At the PBEsol on rescaled r2SCAN geometries level, S trapped at a vacancy of Co in CoSi (P213) (S next to 3 Co and 5 Si, including the vacancy's formation, S taken from S2 gas, removed Co referred to the pure element) (remark: not checked against measurements) shows a solution energy without ZPE correction of 3.93 eV and a ZPE-corrected solution energy (ZPE from r2SCAN) of 3.96 eV. According to r2SCAN+rVV10, the etch step *Re + *O → ReO(g) (the Re is an adatom, and takes O from the terrace) on Re(0001) with 1.0×10¹⁴ O/cm² on its terrace (1.05 nm² cell) (remark: not checked against measurements; the open-shell product is less sure) has an overall barrier height with desorption, max(E<sub>j</sub> − E<sub>i</sub>) for state j after state i of 7.31 eV. According to LAK on r2SCAN geometries, a hydroxyl's O at interstitial H (charge -1; with two electrons trapped on metals) in amorphous In-Ga-Zn oxide (In:Ga:Zn = 3:2:1) (remark: such values missed their lab check; a learned potential made the glass; most sites may ionize in a larger cell; some sites aren't minima in HSE06; some sites include a lasting rearrangement of the glass; most sites are probably less stable than at charge +1) has a mean magnitude of the ¹⁷O quadrupolar coupling constant C_Q over 32 sites of 5.72 MHz, a ¹⁷O NMR quadrupolar coupling magnitude abs(C_Q), lowest of 32 sites of 3.68 MHz, a highest absolute value of C_Q(¹⁷O) across 32 sites of 7.46 MHz, a SD (1σ) of abs(C_Q) for ¹⁷O over 32 sites of 1.01 MHz, an unsigned ¹⁷O QCC (C_Q), avg. of the 9 O(2 In, 1 Ga) sites of 5.56 MHz and an unsigned ¹⁷O QCC (C_Q), avg. of the 3 O(2 In, 1 Zn) sites of 6.04 MHz. According to PBEsol on rescaled r2SCAN geometries, a suspended (100)-oriented film, 1.23 nm in thickness, of orthorhombic dinickel silicide (Ni<sub>2</sub>Si) (Pnma) (30 atomic layers, both faces Ni-terminated and cut 0.63 Å above the next Ni layer, 300 K, current along [010]) (remark: not checked against measurements) has a ballistic conductance per unit width of 8.33 G₀/nm, a ballistic conductance normalised to cross-sectional area of 0.524 ×10¹⁵ S/m², a ballistic conductance per unit area relative to bulk of 0.793 and a fraction of bulk conductivity at the same constant scattering time of 0.578. At the r²SCAN level, an In atom (bonded to 6 O; 3.69 Å from the defect) at interstitial H (charge -1; as H on metal; nearest metals Ga at 1.5 Å, In at 2.2 Å, Ga at 2.7 Å, Ga at 3.1 Å and Ga at 3.2 Å) in amorphous indium-gallium oxide (1:5 In:Ga) (remark: not checked against measurements; a learned potential made the glass; usually not the lowest form at this charge; without the cell's charged background, about 0.2 eV higher per unit of positive charge; with the core hole its sign may differ) shows an In 1s binding energy shift without final-state effects, relative to the In average in the defect-free film of -0.24 eV and a change in the atom's initial-state In 1s binding energy on introducing the defect of -0.14 eV. According to r2SCAN+rVV10, the band of the antisymmetric deformation of CH3 bonded to N (the lower in wavenumber of 2 such; 2 modes per cell) at the reacting site after the step SiMe3* → SiMe2* + Me* (earlier: SiMe3(NMe2) dissociates at its bond to NMe2) on Ru(0001) with no preadsorbed species (1.0 nm² cell) (remark: such values missed their lab check in r2SCAN+rVV10; the product may have lower forms) has a min. harmonic freq. in the band of 1365 cm^-1 and a maximum harmonic wavenumber among the band's modes of 1397 cm^-1. At the HSE06 level, Se on Si's site in diamond cubic Si (Fd-3m) (neutral) (remark: rough, as its electronic state depends on the k-points; the force constants are rough) shows a Se self-force constant along the softest principal axis of 6.4 eV/Å², a Se self-force constant in the principal direction of intermediate stiffness of 6.4 eV/Å² and a Se self-force constant along the stiffest principal axis of 7.9 eV/Å². According to r²SCAN, V at the bcc Mo Σ19 (116)[1-10] symmetric tilt boundary (one solute atom per 0.61 nm²) (remark: this method missed its lab check) has an E<sub>seg</sub> at the most favorable segregation site, relative to a substitutional site in bulk Mo (negative if bound) of -0.30 eV. According to RPBE//rev-vdW-DF2, Si<sub>3</sub>H<sub>8</sub>(ads) → SiH<sub>3</sub>SiH<sub>2</sub>(ads) + SiH<sub>3</sub>(ads) on Si-terminated WSi<sub>2</sub>(112) (tetragonal phase) precovered with 8.0×10¹⁴ Cl atoms/cm² (1.24 nm² cell) (remark: the surface itself rearranges; the layer rearranges into a lower form than its reference; the layer has a lower arrangement that the search missed; counts from the reactant's rearranged layer; the top may be too high, as its layer is in a higher form than the reactant's; may include a further rebuilding of the surface; the reactant is unbound in this method, so this means little) has a barrier height from the adsorbed reactant to the transition state of 3.44 eV. At the HSE06 ΔSCF on r2SCAN+rVV10 geometries level, a C atom (in a molecule with no bond to the surface; bonded to H, N and 2 C; one of 2 alike) of intact adsorbed SiH3(NiPr2) on (101) face of alpha-cristobalite SiO<sub>2</sub> carrying 4.9 hydroxyls per square nanometre as single silanols (coverage 0.61 per nm²) (remark: not checked against measurements) shows a core-level C 1s binding-energy shift (relative to C bonded to H, N and 2 C in gaseous SiH3(NiPr2)) of 0.09 eV. At the rev-vdW-DF2 level, subsurface N interstitial in Al-terminated γ-TiAl(110) (indices of the four-atom cell, 1.5 N atoms/nm², most stable site up to 2.15 Å deep) shows a lowest of the three N normal-mode frequencies in a rigid host of 413 cm^-1, an intermediate frequency among the three frozen-host vibrational modes of the nitrogen atom of 535 cm^-1 and a highest of three vibrational eigenfrequencies with only the N atom free to move of 579 cm^-1. According to ωB97M-V//ωB97X-D3(BJ), the product complex for the gas-phase abstraction reaction InCl<sub>3</sub> + GeH<sub>3</sub> → InCl<sub>2</sub> + GeH<sub>3</sub>Cl (doublet) (remark: not checked against measurements) has a H(298 K) − ΣH(free reactants, 298 K) of -86.8 kJ/mol.